Task: estimate the r²SCAN result for In4PdMg5 (P4/mmm).
Answer: K0 53 GPa

Q: What does r²SCAN give for ScCoRh2C (P4/mmm)?
A: The calculated band-gap energy is 0.0 eV.